Calculated properties

Q: What does r²SCAN with HSE06 band edges give for a BiCu/ZrO₂ stack (remark: a learned potential made the glass; doubtful)?
A: The hole barrier is 3.509 eV.

Q: What does r2SCAN give for a crystalline Al₃Mg/Al₂O₃ stack, interfacial oxygen 2 nm⁻² (remark: a learned potential made the glass)?
A: The work function of the parted electrode is 3.823 eV and the unrelaxed work of separation is 2.133 J/m².

Task: estimate the r²SCAN+rVV10 with HSE06 band edges result for the tetragonal Cu₂CdSnS₄(001)/cubic Cu₃VS₄(100) interface.
Answer: valence offset (film less substrate) 0.39 eV and conduction offset (film less substrate) -0.55 eV

Q: What does r2SCAN give for WSi2 on ZnS(001)?
A: The interface energy is 2.07 J/m².

Q: What does r2SCAN give for largely disordered Ba3Y on amorphous HfSiO4 with 2 O/nm² between them (remark: a learned potential made the glass)?
A: The work function of the parted electrode is 2.405 eV and the unrelaxed work of separation is 2.719 J/m².

Measurements on the interface of GaAs with Al0.25Ga0.75As find a conduction band offset of 0.2 eV (in size, approximate composition) and a valence band offset of 0.1 eV (in size, approximate composition).
Task: estimate the HSE06+SOC result for a GaAs/AlₓGa₁₋ₓAs (x = 0.25) heterostructure, coherently strained to (110)-oriented GaAs.
Answer: electron barrier from the first layer into the second 0.177 eV, hole barrier from the first layer into the second 0.143 eV, theoretical first layer's gap 1.304 eV and theoretical second layer's gap 1.624 eV

Q: What does r²SCAN+rVV10 give for rhombohedral Bi₄Se₃(0001) with a bcc Ra(111) overlayer?
A: The work of separation is 1.70 J/m², the shortest distance across is 3.06 Å and the contact potential is -2.68 eV.

Q: What does r2SCAN give for an a-SiO₂/mostly crystalline HfO₂ interface with a 75/25 Lu/Zr mixed-oxide layer (remark: a learned potential made the glass)?
A: The threshold shift is -0.255 V, the added thickness is 2.543 Å and the energy per cation from its crystalline oxide is 0.210 eV.

Q: What does r²SCAN+rVV10 give for orthorhombic BaTiO₃(100) with a hexagonal Ho(10-10) overlayer?
A: The shortest distance across is 2.29 Å and the interface dipole is -0.60 eV.

Task: estimate the r²SCAN+rVV10 result for P213 CoSi(100) on P4/nmm SrTiN2(001).
Answer: shortest distance across 1.77 Å and interface dipole 2.62 eV

Task: estimate the r2SCAN result for SiO₂ deposited on monolayer MoS₂ (remark: a learned potential made the glass; this method failed its lab check).
Answer: insulator density 2.308 g/cm³ and insulator's optical permittivity 2.179

Task: estimate the r2SCAN result for a crystalline Ta₃Zn/ZrO₂ stack (remark: a learned potential made the glass; this method failed its lab check).
Answer: effective work function 3.643 eV

Q: What does r²SCAN+rVV10 with HSE06 band edges give for Pm-3m TiRu(100) on I4/mmm PbF4(001) (remark: this method failed a lab check: a barrier's change between two metals on one substrate)?
A: The electron barrier is 0.00 eV and the hole barrier is 3.75 eV.

Q: What does r²SCAN+rVV10 give for the B-type pentoxide-type Nb₂O₅(111)–Zn(0001) interface?
A: The spacing is 2.30 Å.

Q: What does r2SCAN give for LaPd₅ on top of Ge(111)?
A: The interface energy is -0.74 J/m².

Task: estimate the r²SCAN+rVV10 result for the Nb-terminated aluminium diboride-type NbB₂(0001)–TiN(001) interface.
Answer: spacing 2.19 Å

Q: What does r²SCAN+rVV10 give for tetragonal MnO₂(101) with an orthorhombic GeS(100) overlayer?
A: The work of separation is 1.02 J/m², the shortest distance across is 1.82 Å and the interface dipole is -1.38 eV.

Task: estimate the r²SCAN+rVV10 with HSE06 band edges result for the tetragonal Sr₄As₂O(001)/hexagonal SrIn₂P₂(0001) interface.
Answer: valence offset (film less substrate) -1.45 eV and conduction offset (film less substrate) -0.70 eV

Q: What does a dielectric-dependent hybrid+SOC give for an YₓBi₁₋ₓScO₃ (x = 0.5)/CaₓPb₁₋ₓHfO₃ (x = 0.5) heterostructure, coherently strained to (001)-oriented Y₀.₅Bi₀.₅ScO₃?
A: The hole barrier from the first layer into the second is -0.131 eV, the theoretical first layer's gap is 4.198 eV and the theoretical second layer's gap is 4.321 eV.

Task: estimate the HSE06 result for Mn in place of Al or Ga at the interface of AlAs on GaAs(001) (1.56×10¹⁴ per cm²).
Answer: energy relative to the main interface site (in place of Ga, in the interior of GaAs) -0.03 eV, energy relative to the main interface site (in place of Ga, in the fourth atomic layer of GaAs) 0.00 eV, energy relative to the main interface site (in place of Ga, in the second atomic layer of GaAs) 0.02 eV and energy relative to the main interface site (in place of Al, in the interior of AlAs) 0.09 eV

Task: estimate the r²SCAN+rVV10 result for the tetragonal CdSiAs₂(110)/zinc-blende BeTe(110) interface (remark: not checked against measurements).
Answer: valence offset (film less substrate) 0.00 eV and conduction offset (film less substrate) -0.92 eV

Q: What does r²SCAN+rVV10 with HSE06 band edges give for a rutile RuO₂(101)/hexagonal CdSe(10-10) stack (remark: this method failed a lab check: a barrier's change between two metals on one substrate)?
A: The electron barrier is 0.71 eV and the hole barrier is 0.74 eV.

Q: What does r2SCAN give for ZrNi₂Ga on top of diamond(110)?
A: The interface energy is 3.60 J/m².

Task: estimate the r²SCAN with hybrid band edges result for AlO₀.₆N₀.₆ deposited on 4H-SiC (remark: a learned potential made the glass).
Answer: hole barrier 1.218 eV

Q: What does HSE06 give for S substituting for Ge or Si at the CoSi₂(001)/Si₀.₅Ge₀.₅(001) interface (sheet concentration of 1.62×10¹⁴ atoms/cm²) (remark: another sort of site lies lower; a nearly equal site gives another shift; a lone dopant may differ; an idealized interface; the same calculation in r2SCAN failed its lab check)?
A: The electron barrier is 0.74 eV and the hole barrier is 0.19 eV.

Q: What does r²SCAN with HSE06 band edges give for Y₅Si₃ on top of AlGaN₂(000-1) (remark: this method failed its lab check)?
A: The electron barrier is 2.11 eV and the hole barrier is 2.08 eV.

Task: estimate the r²SCAN with HSE06 band edges result for PtBi2 on CdZnTe2(110) (remark: this method failed its lab check).
Answer: electron barrier 0.73 eV and hole barrier 0.75 eV

Q: What does r2SCAN give for Al_Si at the C49-TiSi₂(010)/Si(001) interface (sheet concentration of 0.84×10¹⁴ atoms/cm²) (remark: a nearly equal site gives another shift; an idealized interface; this method failed its lab check)?
A: The shift of the electron barrier (doped less clean) is 0.10 eV.

Task: estimate the r²SCAN+rVV10 with HSE06 band edges result for P4/nmm NdOBr(001) on Pnnm FeP2(101) (remark: 4f levels left out).
Answer: valence offset (film less substrate) -2.36 eV and conduction offset (film less substrate) 1.52 eV

Task: estimate the r²SCAN+rVV10 result for the La-terminated X1 oxyorthosilicate-type La₂SiO₅(010)–Pt(001) interface (remark: this method failed a lab check: a work of adhesion's change between two substrates).
Answer: work of separation 1.22 J/m², work of adhesion (at most twice the metal's surface energy) 1.22 J/m² and contact angle 121 degrees

Q: What does r2SCAN give for MgGa2 on O-terminated diamond(111)?
A: The interface energy is -4.82 J/m².

Task: estimate the r²SCAN+rVV10 result for the fluorite-type CoSi₂(111)–Ta(110) interface (remark: this method failed its lab check).
Answer: work of separation 4.43 J/m², work of adhesion (at most twice the metal's surface energy) 4.43 J/m² and contact angle 57 degrees